DFT results

| Crystal | Symmetry | Case | experiment | Method | Result |
|---|---|---|---|---|---|
| magnesium metasilicate ilmenite | - | P = 6 GPa | MgSiO3 (akimotoite, R-3) at ambient pressure: Poisson's ratio 0.24, longitudinal speed of sound 10.1 km/s, transverse speed of sound 5.89 km/s; MgSiO3 (ilmenite structure, R-3) at ambient pressure: C44 106 GPa (298 K); MgSiO3 (ilmenite, R-3) at ambient pressure: Debye temperature 943 K (from elastic constants, from room-temperature mean sound velocity) | PET-OMAD-S (machine-learned potential) | single-crystal elastic constant C44 116.5 GPa; VRH Poisson's ratio 0.250; longitudinal acoustic velocity (polycrystalline average) 10.21 km s⁻¹; polycrystalline transverse sound velocity 5.891 km s⁻¹; Debye temperature from elastic wave velocities 950.6 K |
| Pb2CdTe3 | P-3m1 | - | - | WC | single-crystal elastic constant C44 26.07 GPa; VRH Poisson's ratio 0.318; longitudinal acoustic velocity (polycrystalline average) 3.054 km s⁻¹; polycrystalline transverse sound velocity 1.577 km s⁻¹; Debye temperature from elastic wave velocities 166.4 K |
| WIrGe₂ | Fm3̄m | - | - | DFT (r2SCAN) | single-crystal elastic constant C44 36.98 GPa; direction-averaged Drude plasma frequency 5.665 eV; bulk resistivity × MFP, directional mean 9.853 10⁻¹⁶ Ω m²; VRH Poisson's ratio 0.380; longitudinal acoustic velocity (polycrystalline average) 4.558 km s⁻¹; polycrystalline transverse sound velocity 2.009 km s⁻¹ |
| IrCu | P6̄m2 | - | - | PET-MAD-S 1.6 (machine-learned potential) | single-crystal elastic constant C44 67.98 GPa; VRH Poisson's ratio 0.316; longitudinal acoustic velocity (polycrystalline average) 4.633 km s⁻¹; polycrystalline transverse sound velocity 2.402 km s⁻¹; Debye temperature from elastic wave velocities 338.8 K |